Simulation summary

crystal, case, theory, remark, result
gas-phase reaction cyclo[CH2CH2CH2CH2CH2CH2CHCH] → cyclo[CH2CH2CH2CH2CHCHCHCH] + H2, -, PBE0-D3(BJ), not checked against measurements, ΔH_r(T = 298 K) 101.8 kJ mol⁻¹; ΔS at 298 K and 1 bar 115 J/(mol K)
the gas-phase ligand exchange MoO2I2 + SiH(CH3)3 → MoH(O)2I + SiI(CH3)3, -, ωB97M-V//ωB97X-D3(BJ), not checked against measurements, ΔH_r(T = 298 K) 23.7 kJ mol⁻¹; ΔG_r at 1 bar and 100 °C 19.8 kJ mol⁻¹; ΔG_r at 1 bar and 200 °C 18.4 kJ mol⁻¹; ΔG_r at 1 bar and 300 °C 16.9 kJ mol⁻¹; ΔG_r at 1 bar and 400 °C 15.3 kJ mol⁻¹
gas-phase oxidative addition MoCp(CO)(NO) + H2 → MoH2Cp(CO)(NO), -, ωB97M-V//ωB97X-D3(BJ) (ωB97X-V for some structures), "this method missed its lab check on transition metals' reaction enthalpies; a species has a lower, rearranged form; a species is a high-lying quintet, not what would really form", ΔH_r(T = 298 K) 158.4 kJ mol⁻¹; ΔG_r at 1 bar and 100 °C 190.9 kJ mol⁻¹; ΔG_r at 1 bar and 200 °C 199.9 kJ mol⁻¹; ΔG_r at 1 bar and 300 °C 209.0 kJ mol⁻¹; ΔG_r at 1 bar and 400 °C 218.1 kJ mol⁻¹
gas-phase reaction AlH2(dmap) → AlH(dmap) + H, dmap: 1-dimethylamino-2-propoxide, rev-vdW-DF2//PBE0-D3(BJ), not checked against measurements, ΔH_r(T = 298 K) 359.5 kJ mol⁻¹
the gas-phase reaction cyclo[C(CH3)(SiCl3)CHCHCHCH] → cyclo[C(CH2)CHCHCHCH] + SiHCl3, -, PBE0-D3(BJ), not checked against measurements, ΔH_r(T = 298 K) 143.4 kJ mol⁻¹; ΔS at 298 K and 1 bar 171 J/(mol K)
gas-phase reaction Al(iPr-amd)I2 → AlHI2 + CH3CH(CH3)NC(CH3)NC(CH3)CH3, "iPr-amd: N,N'-diisopropylacetamidinate", optB88-vdW//PBE0-D3(BJ), not checked against measurements, ΔH_r(T = 298 K) 290.2 kJ mol⁻¹
gas-phase reaction Si(CH3)3(N(CH3)2) + B(OH)(OSiH3)2 → Si(CH3)3(OB(OSiH3)2) + HN(CH3)2, second reactant: a molecular model of boron's hydroxyl; surface modeled: silica, PW6B95-D3(BJ)//ωB97X-D3(BJ), not checked against measurements, ΔH_r(T = 298 K) -62.3 kJ mol⁻¹
gas-phase reaction V(NiPr2)4 → VH(NiPr2)3 + iPrN=CMe2, -, ωB97M-V//PBE0-D3(BJ), not checked against measurements, "298 K reaction enthalpy 96.1 kJ mol⁻¹; ΔG (298 K, 1 bar) 23 kJ mol⁻¹; ΔG (500 K, 1 bar) -25 kJ mol⁻¹; ΔG (700 K, 1 bar) -73 kJ mol⁻¹"